Relaxed structures from a DFT study of these cases:
- C on O's site with added H near the interface of amorphous SiO2 on amorphous InGaZnO4 (model 2)
- C on O's site near the interface of amorphous SiO2 on amorphous InGaZnO4 (model 2)

They can include metastable forms and reference structures, such as a clean host or a free molecule. Learned potentials proposed many of the starting structures, and made any amorphous part.

A periodic cell (CGa20HIn20O149Si35Zn20, charge +3), relaxed in r2SCAN:
246
Lattice="11 0 0 0 11 0 0 0 26.7144" pbc="T T T"
In 0.002 9.016 0.015
In 8.441 5.809 0.093
Zn 9.049 1.15 0.208
O 7.028 1.469 0.187
O 3.553 9.012 0.156
Zn 10.789 3.508 0.556
O 7.275 3.965 0.564
O 6.735 6.903 0.761
Zn 5.891 0.159 0.888
O 6.775 9.468 0.906
O 9.742 10.526 0.978
Ga 2.572 10.475 1.063
Zn 2.684 7.521 1.2
O 9.744 7.785 1.255
Zn 2.427 2.521 1.678
O 3.962 6.208 1.714
O 4.245 0.043 1.767
O 1.469 9.14 1.797
O 9.645 2.426 1.862
O 1.099 4.066 1.963
O 1.631 0.825 2.115
O 9.124 5.323 2.108
In 8.492 9.2 2.222
Zn 10.739 6.56 2.308
Zn 10.6 0.665 2.39
In 7.922 3.437 2.567
In 5.735 6.646 2.588
O 1.483 6.799 3.001
O 3.471 3.246 3.092
In 2.833 5.199 3.164
O 6.639 2.008 3.373
Ga 4.592 10.246 3.421
O 7.474 7.641 3.455
O 8.97 10.76 3.543
In 0.019 3.511 3.631
Ga 1.671 8.571 3.599
O 6.784 5.064 3.659
O 3.572 8.732 3.726
Ga 8.514 5.995 3.812
O 6.376 10.165 3.796
Zn 4.865 2.372 4.032
Zn 1.96 0.77 4.122
O 0.255 1.621 4.324
Ga 7.399 0.644 4.375
O 9.187 4.044 4.395
O 10.037 6.811 4.434
O 3.86 0.603 4.459
O 4.472 6.224 4.451
O 0.966 9.971 4.596
Zn 10.15 0.09 5.097
O 1.534 4.588 5.071
Zn 6.906 8.663 5.119
Ga 5.798 5.145 5.344
Ga 3.759 7.689 5.455
O 8.645 1.264 5.643
O 1.826 7.752 5.603
O 4.633 3.633 5.677
In 0.307 6.263 5.967
O 5.04 8.975 6.023
Ga 2.798 3.59 6.067
O 6.157 0.955 6.204
O 6.753 6.751 6.161
O 8.24 9.491 6.285
O 2.512 1.787 6.445
In 9.074 3.159 6.363
O 7.132 4.222 6.418
Ga 1.134 9.445 6.435
In 4.298 0.061 6.464
O 10.994 10.913 6.883
O 9.698 5.18 7.034
O 4.032 6.627 7.066
Zn 7.797 0.29 7.237
Zn 6.115 2.692 7.186
Ga 7.901 5.78 7.249
O 2.69 9.922 7.292
Ga 0.939 1.372 7.371
O 10.835 2.825 7.535
Zn 5.62 7.7 7.514
O 10.936 8.42 7.603
Ga 9.098 8.797 7.708
O 2.596 4.104 7.871
O 7.969 2.169 8.095
O 1.111 6.218 8.201
Zn 0.368 4.429 8.346
Ga 2.962 5.914 8.307
O 8.629 7.161 8.47
O 4.471 0.644 8.578
Zn 3.285 2.442 8.734
O 5.336 3.092 8.929
O 6.798 5.501 8.917
O 8.344 10.028 8.926
O 1.649 1.261 9.103
O 5.434 8.678 9.098
Ga 0.765 7.902 9.222
In 3.632 9.79 9.157
O 2.59 7.972 9.665
Ga 8.408 2.6 9.771
Ga 5.438 4.65 9.874
O 3.892 5.704 9.927
Ga 8.251 6.002 9.908
Zn 9.695 10.655 10.176
O 9.857 1.583 10.31
O 9.039 4.352 10.31
In 5.146 1.432 10.437
Ga 0.671 1.955 10.437
In 6.968 9.04 10.389
O 0.144 9.314 10.438
O 0.21 6.501 10.623
O 3.593 2.852 10.742
O 0.861 3.785 10.787
O 3.445 10.74 11.047
O 7.183 2.154 11.12
Ga 3.663 7.181 11.151
O 8.015 7.232 11.224
O 5.982 10.698 11.352
Ga 2.575 4.087 11.58
O 5.945 4.878 11.653
O 8.547 9.917 11.706
Zn 10.127 3.913 11.83
C 10.807 6.628 11.779
In 1.576 10.176 11.752
O 5.334 7.909 11.863
O 0.822 1.11 12.067
O 2.745 5.88 12.32
O 2.822 8.47 12.334
H 10.909 5.688 12.399
In 9.598 8.35 12.477
In 7.415 0.513 12.621
Zn 6.844 3.486 12.621
In 4.46 9.796 12.723
In 6.704 6.477 12.794
O 2.578 3.494 13.334
Zn 1.731 7.355 13.422
O 8.141 4.718 13.47
O 6.078 2.044 13.581
O 0.423 8.916 13.561
O 10.37 3.465 13.667
O 2.349 10.684 13.823
O 8.942 0.836 13.869
In 1.079 2.048 13.873
O 8.27 7.48 13.9
O 5.667 10.644 14.169
In 3.405 5.081 14.327
O 5.241 6.235 14.383
Si 9.162 4.109 14.621
Si 1.169 9.958 14.636
Si 5.552 1.141 14.834
O 0.101 0.119 15.025
Si 9.456 0.059 15.156
O 2.161 6.614 15.178
O 8.94 9.532 15.184
O 4.058 1.566 15.267
Si 8.199 8.121 15.404
O 8.31 3.061 15.489
O 4.069 8.277 15.636
O 1.619 2.621 15.704
O 9.823 5.13 15.708
Si 5.31 7.236 15.706
O 6.62 8.145 15.741
O 1.581 9.095 15.921
O 6.519 1.286 16.123
Si 3.115 2.48 16.205
O 3.871 4.027 16.197
Si 2.589 7.865 16.193
O 9.076 0.761 16.54
Si 7.947 1.913 16.575
O 8.929 7.343 16.583
O 5.121 6.233 16.948
Si 9.409 5.889 17.113
Si 4.652 4.783 17.49
O 3.101 1.977 17.706
O 2.644 7.553 17.739
O 5.913 3.92 17.916
O 8.209 5.12 17.863
O 7.993 2.488 18.066
O 10.58 6.154 18.182
O 0.713 0.793 18.436
Si 7.406 3.902 18.568
O 3.612 4.903 18.681
Si 1.965 1.788 18.845
O 1.351 3.214 19.279
Si 2.589 7.947 19.325
O 9.851 9.776 19.27
Si 10.826 0.055 19.602
O 3.007 9.479 19.569
Si 10.847 6.559 19.753
O 1.109 7.559 19.803
O 2.861 1.115 20.008
O 3.624 7.046 20.15
O 7.418 3.961 20.164
Si 3.775 5.45 20.22
O 9.891 1.139 20.379
O 9.652 7.425 20.431
O 0.112 5.169 20.551
Si 9.256 8.99 20.614
Si 2.537 10.649 20.603
Si 1.226 3.994 20.697
O 5.244 5.202 20.747
O 0.94 10.528 20.666
O 7.663 9.049 20.961
O 2.637 4.707 21.073
Si 6.502 4.468 21.412
Si 9.356 0.586 21.82
O 0.94 2.853 21.801
O 9.788 9.973 21.848
O 7.735 0.538 21.906
O 3.153 10.575 22.062
Si 7.198 10.011 22.217
O 5.923 3.228 22.265
O 7.305 5.52 22.299
O 5.605 9.877 22.299
O 10.009 1.496 22.981
Si 4.403 10.631 23.058
Si 0.432 2.247 23.199
O 9.6 4.981 23.41
O 8.836 7.413 23.383
O 4.936 1.097 23.461
Si 8.257 5.899 23.544
Si 5.358 2.634 23.637
O 7.792 9.722 23.71
O 1.38 1.207 24.03
O 3.997 3.372 24.191
O 0.45 3.46 24.255
O 0.94 5.991 24.269
Si 8.857 8.691 24.375
O 3.906 9.918 24.413
Si 10.77 4.888 24.491
O 6.504 2.852 24.779
O 3.209 7.338 24.8
O 10.29 9.229 24.822
O 7.564 5.66 24.956
Si 2.055 6.354 25.38
O 5.588 8.272 25.445
Si 4.013 8.633 25.366
Si 1.23 1.245 25.65
Si 3.491 3.52 25.713
O 8.172 8.206 25.802
O 2.757 4.944 25.92
O 10.249 4.915 26.055
O 10.817 1.806 26.227
O 1.548 10.777 26.249
O 2.417 2.337 26.255
Si 6.399 2.93 26.393
Si 6.741 8.235 26.54
O 1.302 7.125 26.596
O 4.783 3.182 26.694

A periodic cell (CGa20HIn20O149Si35Zn20, charge +3), relaxed in r2SCAN:
246
Lattice="11 0 0 0 11 0 0 0 26.7144" pbc="T T T"
O 4.778 3.151 0.021
In 8.442 5.808 0.067
O 3.545 9.035 0.116
Zn 9.055 1.155 0.228
O 7.038 1.471 0.211
Zn 10.785 3.504 0.573
O 7.262 3.983 0.575
O 6.709 6.899 0.711
Zn 5.909 0.146 0.9
O 6.831 9.474 0.874
O 9.777 10.526 0.959
Ga 2.568 10.491 1.067
Zn 2.706 7.556 1.216
O 9.757 7.78 1.231
Zn 2.403 2.529 1.716
O 3.978 6.23 1.719
O 4.255 0.033 1.752
O 9.631 2.429 1.837
O 1.482 9.146 1.802
O 1.084 4.082 1.978
O 1.649 0.825 2.136
O 9.13 5.338 2.094
In 8.529 9.209 2.206
Zn 10.766 6.551 2.271
Zn 10.616 0.687 2.4
In 7.94 3.458 2.568
In 5.759 6.652 2.572
O 1.492 6.817 2.991
O 3.462 3.267 3.108
In 2.843 5.228 3.171
O 6.65 2.024 3.346
O 7.495 7.649 3.42
Ga 4.594 10.249 3.412
O 8.981 10.793 3.502
Ga 1.676 8.585 3.612
In 0.049 3.554 3.686
O 6.799 5.084 3.657
O 3.581 8.737 3.72
Ga 8.543 6.018 3.809
O 6.386 10.183 3.766
Zn 4.879 2.377 4.009
Zn 1.969 0.827 4.19
Ga 7.424 0.66 4.333
O 0.217 1.628 4.279
O 3.894 0.611 4.449
O 9.196 4.093 4.407
O 4.463 6.231 4.468
O 10.068 6.81 4.458
O 0.968 10.002 4.602
Zn 10.13 0.086 5.099
O 1.55 4.628 5.071
Zn 6.905 8.676 5.081
Ga 5.796 5.15 5.325
Ga 3.761 7.7 5.47
O 8.653 1.332 5.6
O 4.667 3.616 5.641
O 1.844 7.78 5.59
Ga 2.824 3.591 6.027
In 0.328 6.29 6.022
O 5.049 8.997 6.004
O 6.714 6.805 6.14
O 8.344 9.522 6.087
O 6.176 0.985 6.218
O 2.42 1.791 6.268
In 4.331 0.066 6.449
In 9.058 3.237 6.369
Ga 1.153 9.503 6.429
O 7.103 4.285 6.451
O 10.996 10.969 6.903
O 9.616 5.317 7.122
O 4.011 6.679 7.135
Zn 7.841 0.38 7.181
Zn 6.121 2.72 7.219
Ga 0.893 1.507 7.313
Ga 7.817 5.862 7.271
O 2.717 9.933 7.287
O 10.877 3.029 7.46
Zn 5.595 7.749 7.527
O 10.963 8.392 7.524
Ga 9.146 8.842 7.535
O 2.83 4.057 7.821
O 8.005 2.271 8.07
O 1.119 6.188 8.22
Ga 2.952 5.832 8.31
O 8.472 7.365 8.475
O 4.476 0.705 8.561
Zn 10.936 4.612 8.615
Zn 3.324 2.424 8.745
O 8.451 10.173 8.688
O 1.645 1.365 9.014
O 6.727 5.638 8.966
O 5.519 3.084 9.06
O 5.478 8.814 9.066
Ga 0.813 7.955 9.184
In 3.624 9.849 9.159
Ga 8.487 2.714 9.744
O 2.653 7.969 9.65
Zn 9.937 10.736 9.844
Ga 5.46 4.673 9.923
Ga 8.252 6.117 9.893
O 9.931 1.645 10.088
O 9.173 4.494 10.119
O 3.763 5.561 10.067
In 7.17 9.163 10.126
O 0.41 9.524 10.208
Ga 0.681 2.148 10.322
In 5.182 1.433 10.476
O 10.92 6.718 10.481
O 3.58 2.8 10.724
O 0.911 3.976 10.655
O 3.521 10.829 11.051
O 7.366 2.209 11.165
Ga 3.49 7.274 11.195
O 7.904 7.335 11.212
Ga 2.678 4.279 11.344
O 6.127 10.68 11.325
O 8.762 10.023 11.357
O 5.989 4.857 11.717
C 10.56 6.628 11.682
O 5.163 7.85 11.844
In 1.582 10.357 11.771
O 0.835 1.27 11.911
Zn 10.406 4.598 11.93
O 2.527 6.078 12.308
In 7.686 0.52 12.449
O 2.731 8.684 12.414
In 9.493 8.492 12.55
In 4.579 9.768 12.583
Zn 6.848 3.453 12.694
In 6.574 6.566 12.744
O 2.705 3.678 13.126
O 6.143 1.816 13.429
Zn 1.505 7.512 13.357
O 10.379 3.308 13.531
O 0.323 9.102 13.583
In 1.319 2.19 13.676
O 8.066 4.478 13.851
O 8.184 7.389 13.878
O 1.899 0.139 13.982
O 8.522 10.413 13.962
In 3.3 5.263 14.252
O 5.162 10.607 14.312
O 5.193 6.287 14.42
Si 9.211 3.662 14.612
Si 5.317 1.153 14.688
Si 0.912 10.138 14.753
O 3.878 1.889 14.964
O 2.05 6.747 15.121
Si 9.174 10.355 15.438
O 10.678 10.968 15.381
O 8.608 2.446 15.486
O 1.567 3.144 15.519
Si 8.175 7.648 15.487
O 4.055 8.311 15.684
Si 5.276 7.269 15.76
O 6.656 8.074 15.83
O 9.262 8.777 15.83
O 10.177 4.508 15.905
O 1.61 9.244 15.887
O 6.182 1.456 16.026
H 0.088 4.08 15.951
Si 3.032 2.732 16.06
Si 2.536 7.963 16.147
O 3.902 4.17 16.18
O 8.539 6.339 16.345
Si 7.699 1.553 16.548
O 8.348 0.091 16.582
O 5.089 6.321 17.042
Si 9.513 5.45 17.247
O 2.905 1.969 17.437
Si 4.773 4.805 17.464
O 6.155 4.045 17.696
O 2.519 7.565 17.683
O 7.759 2.095 18.052
O 10.597 6.229 18.118
O 8.694 4.479 18.18
O 0.624 0.811 18.362
Si 7.421 3.569 18.601
Si 1.915 1.778 18.702
O 3.821 4.693 18.729
O 1.348 3.205 19.207
Si 2.594 7.912 19.275
O 9.865 9.763 19.251
Si 10.813 0.061 19.575
O 3.034 9.43 19.557
Si 10.861 6.556 19.742
O 2.904 1.083 19.766
O 1.14 7.52 19.839
O 3.672 6.972 19.989
O 7.199 3.651 20.167
Si 3.826 5.391 20.211
O 9.875 1.135 20.361
O 9.657 7.417 20.395
O 0.086 5.125 20.469
Si 2.582 10.676 20.502
Si 1.221 3.965 20.645
Si 9.268 8.987 20.599
O 0.981 10.581 20.599
O 5.239 5.21 20.897
O 7.68 9.05 20.95
O 2.612 4.711 21.011
Si 6.451 4.322 21.451
Si 9.373 0.577 21.815
O 0.961 2.823 21.754
O 9.829 9.968 21.818
O 7.754 0.524 21.915
O 3.226 10.738 21.948
O 7.412 5.306 22.247
Si 7.209 9.997 22.218
O 5.824 3.117 22.307
O 5.616 9.872 22.294
O 10.04 1.493 22.958
Si 4.391 10.607 23.04
Si 0.47 2.235 23.18
O 8.78 7.36 23.312
O 9.686 4.977 23.384
Si 8.294 5.815 23.503
O 4.941 1.01 23.618
Si 5.321 2.566 23.716
O 7.829 9.69 23.691
O 1.395 1.186 24.024
O 3.96 3.318 24.239
O 0.514 3.453 24.226
O 0.996 5.975 24.291
Si 8.866 8.616 24.337
O 3.775 9.783 24.27
Si 10.824 4.874 24.495
O 6.488 2.847 24.813
O 10.313 9.111 24.781
O 7.601 5.58 24.914
O 3.289 7.24 24.86
Si 4.009 8.612 25.342
Si 2.087 6.316 25.431
O 5.609 8.374 25.411
Si 1.218 1.233 25.649
Si 3.478 3.479 25.767
O 8.176 8.135 25.761
O 2.742 4.896 25.991
O 10.267 4.899 26.042
O 10.806 1.815 26.198
O 1.524 10.764 26.25
O 2.407 2.297 26.285
Si 6.397 2.924 26.428
Si 6.752 8.244 26.512
O 1.324 7.117 26.617
In 0.018 9.011 26.71

A periodic cell (CGa20HIn20O149Si35Zn20, charge +3), relaxed in r2SCAN:
246
Lattice="11 0 0 0 11 0 0 0 26.7144" pbc="T T T"
In 10.995 8.993 0
In 8.405 5.766 0.051
O 3.551 9.013 0.122
Zn 9.05 1.109 0.204
O 7.024 1.423 0.178
Zn 10.797 3.477 0.514
O 7.262 3.917 0.527
O 6.695 6.863 0.735
Zn 5.892 0.119 0.901
O 6.78 9.431 0.892
O 9.749 10.496 0.985
Ga 2.573 10.448 1.075
Zn 2.703 7.532 1.162
O 9.732 7.766 1.221
Zn 2.449 2.456 1.681
O 3.919 6.204 1.711
O 1.49 9.075 1.802
O 4.254 10.984 1.786
O 9.653 2.399 1.851
O 1.113 4.017 1.929
O 1.652 0.771 2.145
O 9.097 5.294 2.051
Zn 10.728 6.539 2.246
In 8.482 9.16 2.218
Zn 10.604 0.6 2.413
In 7.91 3.407 2.529
In 5.699 6.628 2.581
O 3.513 3.219 3.056
In 2.811 5.15 3.128
O 1.4 6.732 3.136
O 6.657 1.973 3.365
O 7.418 7.62 3.423
Ga 4.599 10.198 3.448
In 10.991 3.394 3.545
O 8.97 10.704 3.543
O 6.77 5.03 3.635
Ga 1.667 8.54 3.608
Ga 8.469 5.979 3.734
O 3.562 8.683 3.742
O 6.387 10.134 3.805
Zn 4.88 2.332 4.024
Zn 1.962 0.734 4.205
O 0.211 1.525 4.282
O 9.211 4.042 4.349
O 9.934 6.894 4.322
Ga 7.413 0.611 4.375
O 3.885 0.566 4.475
O 4.471 6.18 4.451
O 0.985 9.908 4.65
O 1.553 4.501 4.988
Zn 6.953 8.633 5.143
Zn 10.129 10.976 5.125
Ga 5.821 5.126 5.345
Ga 3.76 7.646 5.463
O 8.661 1.234 5.633
In 0.312 6.177 5.626
O 4.669 3.594 5.669
O 1.809 7.682 5.674
Ga 2.825 3.543 6.028
O 5.061 8.938 5.995
O 6.192 0.927 6.223
O 6.764 6.744 6.179
O 2.443 1.754 6.339
In 9.073 3.145 6.312
O 8.356 9.448 6.264
O 7.179 4.233 6.422
In 4.349 0.013 6.477
Ga 1.16 9.396 6.516
O 9.794 5.221 6.892
O 0.003 10.887 6.895
O 4.008 6.62 7.074
Zn 7.838 0.265 7.248
Zn 6.146 2.684 7.197
Ga 7.975 5.811 7.242
O 2.745 9.895 7.294
Ga 0.914 1.381 7.354
O 10.819 2.844 7.486
Zn 5.598 7.689 7.527
Ga 9.196 8.802 7.735
O 2.608 4.084 7.809
O 0.043 8.465 7.786
O 7.985 2.164 8.094
Zn 0.292 4.495 8.226
Ga 2.975 5.856 8.331
O 8.793 7.133 8.445
O 4.453 0.71 8.573
O 1.158 6.13 8.619
Zn 3.279 2.457 8.74
O 5.381 3.178 8.928
O 6.967 5.548 8.928
O 8.344 10.023 8.902
O 5.428 8.769 9.043
O 1.646 1.266 9.068
In 3.606 9.848 9.199
Ga 0.758 7.818 9.398
Ga 8.45 2.621 9.762
Ga 5.561 4.755 9.835
O 4.063 5.85 9.836
Ga 8.442 6.047 9.935
O 2.542 8.099 9.858
Zn 9.642 10.696 10.18
O 9.901 1.592 10.274
O 9.114 4.336 10.3
In 5.232 1.515 10.392
In 6.898 9.088 10.408
Ga 0.728 1.914 10.473
O 10.948 9.187 10.643
O 3.592 2.783 10.716
O 0.908 3.721 10.911
O 10.848 6.544 10.892
O 7.231 2.185 11.132
O 3.363 10.69 11.094
Ga 3.713 7.192 11.196
O 8.131 7.313 11.224
O 5.899 10.771 11.352
Ga 2.634 3.991 11.633
O 6.062 4.925 11.615
O 8.426 10.024 11.666
Zn 10.154 3.829 11.844
O 5.405 7.971 11.845
In 1.549 10.05 11.798
O 0.807 1.023 12.077
C 0.072 6.353 12.103
O 2.991 5.743 12.25
In 9.578 8.542 12.418
O 2.845 8.362 12.502
Zn 6.874 3.521 12.633
H 10.329 5.651 12.572
In 7.34 0.552 12.665
In 6.785 6.515 12.774
In 4.399 9.812 12.776
Zn 1.532 7.133 13.261
O 2.631 3.427 13.383
O 8.17 4.72 13.508
O 0.342 9.027 13.485
O 6.066 2.111 13.618
O 10.361 3.378 13.687
O 8.924 0.768 13.882
In 1.11 1.992 13.879
O 8.408 7.497 13.854
O 2.348 10.681 13.855
O 5.669 10.69 14.155
In 3.474 5.078 14.284
O 5.317 6.219 14.342
Si 9.181 4.059 14.639
Si 1.142 9.95 14.626
Si 5.537 1.175 14.852
O 0.112 0.128 15.076
O 2.181 6.574 15.076
Si 9.466 0.045 15.186
O 8.999 9.506 15.248
O 4.038 1.562 15.282
Si 8.263 8.093 15.383
O 8.298 3.034 15.504
O 6.667 8.128 15.645
O 4.093 8.249 15.581
O 1.599 2.61 15.719
O 9.863 5.064 15.728
Si 5.348 7.225 15.657
O 1.544 9.012 15.854
O 6.5 1.281 16.145
Si 2.596 7.812 16.093
Si 3.1 2.499 16.204
O 3.882 4.033 16.174
O 9.062 0.742 16.564
Si 7.935 1.892 16.593
O 8.929 7.275 16.567
O 5.163 6.229 16.908
Si 9.43 5.836 17.114
Si 4.671 4.787 17.46
O 3.109 2.015 17.713
O 2.653 7.514 17.651
O 5.921 3.915 17.901
O 8.23 5.083 17.878
O 7.983 2.456 18.087
O 10.597 6.12 18.179
O 0.711 0.809 18.413
Si 7.404 3.877 18.569
O 3.628 4.91 18.65
Si 1.964 1.8 18.835
Si 2.6 7.938 19.228
O 9.838 9.784 19.241
O 1.349 3.219 19.286
O 3.002 9.479 19.458
Si 10.826 0.055 19.568
Si 10.868 6.555 19.737
O 1.129 7.555 19.74
O 2.852 1.103 19.994
O 3.638 7.064 20.083
O 7.403 3.928 20.165
Si 3.787 5.469 20.182
O 9.906 1.136 20.369
O 9.679 7.429 20.413
Si 2.537 10.614 20.535
O 0.132 5.182 20.566
Si 9.269 8.989 20.588
O 0.941 10.491 20.612
Si 1.245 4.005 20.699
O 5.253 5.226 20.723
O 7.677 9.038 20.942
O 2.659 4.725 21.05
Si 6.487 4.463 21.395
Si 9.371 0.576 21.805
O 0.973 2.866 21.812
O 9.801 9.964 21.829
O 7.749 0.524 21.903
O 3.158 10.491 21.99
Si 7.212 9.994 22.199
O 5.885 3.238 22.255
O 7.312 5.507 22.27
O 5.62 9.855 22.279
O 10.028 1.486 22.965
Si 4.39 10.593 23.003
Si 0.45 2.232 23.192
O 4.885 1.077 23.39
O 9.602 4.943 23.394
O 8.852 7.377 23.375
Si 8.261 5.867 23.517
Si 5.323 2.603 23.607
O 7.796 9.69 23.694
O 1.387 1.179 24.024
O 3.97 3.339 24.185
O 0.459 3.434 24.265
O 0.937 5.968 24.268
Si 8.853 8.657 24.361
O 3.887 9.886 24.361
Si 10.768 4.861 24.479
O 6.473 2.78 24.756
O 3.204 7.307 24.806
O 10.279 9.208 24.815
O 7.545 5.615 24.916
Si 4.007 8.618 25.333
Si 2.051 6.319 25.382
O 5.582 8.266 25.422
Si 1.223 1.206 25.642
Si 3.477 3.48 25.709
O 8.16 8.157 25.782
O 2.748 4.908 25.923
O 10.237 4.893 26.039
O 10.806 1.767 26.21
O 2.406 2.296 26.256
O 1.532 10.742 26.261
Si 6.384 2.873 26.368
Si 6.729 8.202 26.522
O 1.297 7.086 26.605
O 4.772 3.135 26.683

A periodic cell (CGa20HIn20O149Si35Zn20, charge +3), relaxed in r2SCAN:
246
Lattice="11 0 0 0 11 0 0 0 26.7144" pbc="T T T"
O 4.706 3.248 0.027
In 10.951 9.083 0.03
In 8.382 5.873 0.071
O 3.498 9.103 0.144
Zn 8.985 1.233 0.196
O 6.967 1.55 0.177
Zn 10.728 3.588 0.559
O 7.206 4.045 0.574
O 6.656 6.96 0.739
Zn 5.839 0.223 0.863
O 6.739 9.54 0.888
O 9.677 10.607 0.948
Ga 2.506 10.561 1.066
Zn 2.638 7.624 1.224
O 9.697 7.88 1.284
O 4.187 0.131 1.74
Zn 2.328 2.589 1.703
O 3.915 6.291 1.706
O 1.417 9.23 1.815
O 9.602 2.502 1.867
O 1.027 4.154 1.964
O 1.552 0.891 2.14
O 9.074 5.403 2.083
In 8.441 9.294 2.224
Zn 10.696 6.631 2.301
Zn 10.532 0.731 2.388
In 7.88 3.52 2.559
In 5.684 6.725 2.576
O 1.44 6.893 2.978
O 3.375 3.314 3.108
In 2.767 5.283 3.136
O 6.603 2.08 3.346
O 7.428 7.711 3.433
Ga 4.55 10.306 3.376
O 8.938 10.874 3.514
In 10.975 3.581 3.647
O 6.735 5.149 3.626
Ga 1.613 8.65 3.62
O 3.519 8.81 3.725
O 6.339 10.242 3.744
Ga 8.479 6.078 3.798
Zn 4.819 2.433 3.96
Zn 1.916 0.846 4.146
O 3.831 0.66 4.427
Ga 7.359 0.723 4.369
O 0.227 1.716 4.39
O 9.142 4.165 4.388
O 10.008 6.879 4.43
O 4.391 6.292 4.46
O 0.897 10.055 4.621
O 1.478 4.694 5.019
Zn 10.094 0.16 5.113
Zn 6.874 8.733 5.083
Ga 5.747 5.217 5.29
Ga 3.696 7.749 5.472
O 8.623 1.403 5.609
O 4.614 3.685 5.581
O 1.772 7.83 5.587
Ga 2.77 3.693 5.956
In 0.259 6.337 5.988
O 5.021 9.027 5.98
O 6.651 6.831 6.143
O 8.285 9.614 6.095
O 6.159 1.003 6.151
In 9.005 3.315 6.346
In 4.319 0.045 6.386
O 2.488 1.877 6.372
O 7.057 4.329 6.38
Ga 1.081 9.534 6.454
O 10.972 0.031 6.934
Zn 6.083 2.768 7.074
O 9.536 5.416 7.11
Zn 7.829 0.483 7.212
O 3.947 6.787 7.152
Ga 0.87 1.573 7.287
Ga 7.715 5.877 7.321
O 2.675 9.958 7.251
O 10.834 3.076 7.387
Zn 5.58 7.804 7.511
O 10.875 8.46 7.568
Ga 9.059 8.922 7.553
O 2.735 4.149 7.749
O 7.938 2.382 8.075
O 1.056 6.204 8.177
Ga 2.906 5.883 8.304
Zn 3.353 2.383 8.361
O 4.464 0.611 8.477
Zn 10.878 4.643 8.512
O 8.24 7.52 8.472
O 8.405 10.273 8.724
O 5.225 3.097 8.784
O 1.68 1.528 9.001
O 6.894 5.491 9.023
O 5.424 8.809 9.081
In 3.562 9.785 9.117
Ga 0.618 7.828 9.216
O 2.484 7.981 9.658
Ga 8.448 2.824 9.759
Ga 5.461 4.578 9.872
Ga 8.445 6.247 9.908
Zn 9.851 10.826 9.927
O 3.787 5.587 10.026
O 9.895 1.729 10.08
O 9.302 4.531 10.054
In 7.129 9.174 10.139
In 5.213 1.372 10.274
Ga 0.632 2.272 10.282
O 10.395 6.934 10.335
O 0.244 9.485 10.431
O 1.051 4.089 10.525
O 7.199 2.168 11.006
O 3.534 10.862 10.985
O 4.329 3.171 11.141
Ga 3.363 7.289 11.181
Ga 2.784 4.309 11.332
O 7.865 7.4 11.303
O 6.131 10.693 11.335
Zn 10.707 5.207 11.439
O 8.716 10.003 11.426
O 6.362 4.818 11.54
O 0.919 1.376 11.812
O 5.059 7.846 11.771
In 1.611 10.45 11.759
In 9.884 8.365 11.903
O 2.383 6.056 12.206
In 7.71 0.63 12.432
Zn 5.894 3.252 12.443
O 2.72 8.733 12.429
In 6.401 6.525 12.575
In 4.597 9.779 12.554
O 10.034 6.427 12.852
O 2.474 3.558 12.983
Zn 1.615 7.399 13.426
O 6.176 1.801 13.559
O 0.284 8.833 13.562
In 1.084 2.145 13.729
O 1.624 0.091 13.891
O 9.078 0.359 13.889
O 10.405 3.257 13.966
O 4.911 5.708 14.114
O 8.64 5.084 14.203
C 9.52 6.226 14.15
O 5.431 10.448 14.279
In 2.942 4.842 14.459
O 6.854 7.201 14.66
Si 0.937 9.876 14.693
Si 5.436 0.979 14.781
H 10.381 6.035 14.803
O 3.918 1.526 15.019
Si 9.383 3.818 15.045
O 8.649 8.995 14.998
O 2.147 6.609 15.205
Si 8.447 7.425 15.177
Si 9.217 10.515 15.239
Si 5.437 6.648 15.344
O 1.873 3.144 15.442
O 8.261 2.77 15.542
O 2.092 9.14 15.538
O 4.416 7.869 15.583
O 10.776 10.377 15.667
Si 3.188 2.486 16.092
Si 2.855 7.836 16.078
O 6.212 1.296 16.167
O 4.151 3.843 16.197
O 10.01 4.555 16.369
O 8.523 0.227 16.491
Si 7.744 1.631 16.597
O 8.63 6.82 16.643
O 5.685 5.841 16.702
Si 4.932 4.6 17.439
O 2.864 1.81 17.471
Si 9.368 5.59 17.458
O 2.795 7.726 17.655
O 7.989 2.15 18.104
O 5.965 3.619 18.121
O 8.271 4.817 18.325
O 0.578 0.846 18.41
O 10.479 6.261 18.384
O 3.807 5.044 18.476
Si 1.869 1.801 18.746
Si 7.446 3.511 18.787
O 1.371 3.269 19.206
Si 2.714 8.011 19.264
O 9.815 9.793 19.353
Si 10.784 0.084 19.619
O 3.108 9.535 19.581
O 1.235 7.614 19.735
O 2.834 1.167 19.87
Si 10.955 6.651 19.893
Si 3.95 5.484 20.053
O 3.75 7.077 20.059
O 9.884 1.191 20.402
O 7.397 3.493 20.386
O 5.436 5.192 20.534
Si 2.561 10.723 20.544
O 0.303 5.25 20.641
O 0.966 10.556 20.606
Si 1.374 4.028 20.654
O 9.837 7.52 20.681
Si 9.307 9.05 20.751
O 2.844 4.674 20.894
O 7.71 9.093 21.072
Si 6.484 4.356 21.427
O 1.089 2.904 21.783
Si 9.366 0.685 21.863
O 9.835 10.087 21.937
O 7.746 0.611 21.971
O 3.174 10.756 22.006
O 5.654 3.304 22.309
O 7.317 5.417 22.274
O 5.603 9.973 22.333
Si 7.2 10.086 22.284
O 10.039 1.656 22.958
Si 4.365 10.696 23.068
Si 0.491 2.35 23.178
O 9.605 5.05 23.397
O 8.713 7.445 23.366
Si 8.219 5.9 23.525
O 4.88 1.129 23.596
Si 5.215 2.692 23.708
O 7.783 9.792 23.778
O 1.371 1.282 24.046
O 0.5 3.569 24.226
O 3.849 3.407 24.258
O 0.913 6.092 24.291
O 3.782 9.907 24.34
Si 8.815 8.696 24.389
Si 10.763 4.966 24.487
O 6.395 2.964 24.798
O 10.268 9.181 24.82
O 7.524 5.657 24.934
O 3.204 7.348 24.858
Si 2.007 6.419 25.431
O 5.552 8.395 25.43
Si 3.962 8.69 25.364
Si 1.156 1.317 25.659
Si 3.395 3.58 25.787
O 8.131 8.203 25.813
O 2.661 5 26.001
O 10.209 4.98 26.039
O 10.735 1.897 26.191
O 2.33 2.392 26.317
O 1.461 10.849 26.263
Si 6.321 3.013 26.413
Si 6.691 8.3 26.535
O 1.251 7.209 26.628
